Formula & Symmetry & Case & Method & Remark & Result & experimental value \\
\hline
YSc2In2N5 & R-3m & - & r²SCAN & - & cell volume per atom 12.5 Å3/atom & - \\
Li2 O1 & Pn-3m & - & r²SCAN & - & calculated energy band gap 3.30 eV & Li2 O1 (Fm-3m): band gap 8.0 eV (single crystal) \\
Au1 Cl4 Na3 & I4/mmm & - & PET-OMat-S (machine-learned potential) & - & elastic tensor component C44 9.77 GPa; Poisson's ratio νH in the Hill approximation 0.347; polycrystalline longitudinal elastic wave velocity vl 3.389 km s⁻¹; transverse elastic wave velocity in the polycrystal 1.639 km s⁻¹; Debye temperature ΘD from the average sound velocity 193.7 K & - \\
Mg14SnSb & Amm2 & - & LAK & - & mean density of states in a window of roughly ±0.4 eV centred on EF 0.379 states/eV per atom & - \\
Al2 S1 Se1 & - & free-standing 2D crystal, under an in-plane biaxial strain of -1% & PBEsol & doubtful & electron effective mass 0.54 m_e & - \\
N1 Ti1 & - & - & PBE & - & density 5.357 g cm⁻³; mean NN distance 2.125 angstrom; lattice constant a 4.249 angstrom; Ti-site bond length averaged over the 6 nearest neighbours 2.125 angstrom & density 5.4 g/cm³ (cubic, 293 K), a = 4.239 Å (293 K) \\
Cr1 Fe3 Sm2 & P6₃/mmc & - & PBE & - & lattice constant a 5.332 angstrom; c 8.201 angstrom & - \\
Ge5 Si1 & Imm2 & +1% biaxial (001) strain at constant perpendicular cell length & SevenNet-0 (machine-learned potential) & - & ΔE vs. the undeformed cell 1.698 meV atom⁻¹; half-trace of the in-plane stress tensor (compression negative) 1.143 GPa & - \\
Mn1 Zn1 & Pm-3m & biaxially strained by +2% in the (110) plane & PBE & - & calculated energy band gap 0.00 eV & - \\
Ge3Si3N8 & R-3m & - & PBE & - & cell volume per atom 9.4 Å3/atom & - \\
1T-TaSe₂ & P-3m1 & -4.5% biaxial (0001) strain at constant perpendicular cell length & PBE+D3(BJ) & - & mean density of states in a window of roughly ±0.2 eV centred on EF 0.434 states/eV per atom; avg. Fermi velocity vF 6.778 10⁵ m/s; ΔE vs. the undeformed cell 54.96 meV atom⁻¹; half-trace of the in-plane stress tensor (compression negative) -10.12 GPa & - \\
Cl4 Mg1 Sr1 & R-3m & - & PET-MAD-S 1.6 (machine-learned potential) & - & formation energy -2.33 eV/atom & - \\